First-principles data

Formula  Case  Method  Remark  Average cation charge from Bader analysis in cation layer 7 [e]  Average cation charge from Bader analysis in cation layer 8 [e]
MFM capacitor at V = 0 (film: Pca21 ZrO<sub>2</sub> (001), both electrodes: TiN (111) with Ti termination)  8 cation planes thick, rock-salt TiN strained to fit the film, abrupt single-domain model, polarization counted from cubic fluorite, with 1 O added for each outermost cation at its top interface, polarized away from the top interface, planes counted from the interface that the polarization points away from  r2SCAN+rVV10  not checked against measurements  2.63  1.83
a shorted capacitor of polar (Pca21) ZrO2 (001) between W(110) electrodes  8 cation planes thick, bcc W strained to fit the film, abrupt single-domain model, polarization counted from cubic fluorite, with 1/2 O added and 1/2 H added for each outermost cation at its top interface, polarized away from the top interface, planes counted from the interface that the polarization points away from  r2SCAN+rVV10  not checked against measurements  2.67  2.28
a shorted capacitor of wurtzite Al0.86Sc0.14N (0001) between Ti(0001) electrodes  8 cation planes thick, ordered alloy with zigzag chains of the rarer cation, hcp Ti strained to fit the film, single domain, planes counted from the interface that the polarization points away from  r2SCAN+rVV10  not checked against measurements; an interface reacted  2.32  1.66
shorted capacitor of polar (Pca21) Hf0.5Zr0.5O2 (001) on Ti-ended TiN(111) and under Ir(111)  8 cation planes thick, ordered alloy, rock-salt TiN and fcc Ir strained to fit the film, abrupt single-domain model, polarization counted from cubic fluorite, polarized toward the top interface, planes counted from the interface that the polarization points away from  r2SCAN+rVV10  not checked against measurements; the top electrode is strained by up to 6.9%  2.67  2.43
Ta(110)/w-Zn<sub>0.67</sub>Mg<sub>0.33</sub>O(0001)/Ta(110) capacitor in short circuit  8 cation planes thick, ordered alloy with zigzag chains of the rarer cation, bcc Ta strained to fit the film, single domain, planes counted from the interface that the polarization points away from  r2SCAN+rVV10  not checked against measurements; an interface reacted  1.24  0.77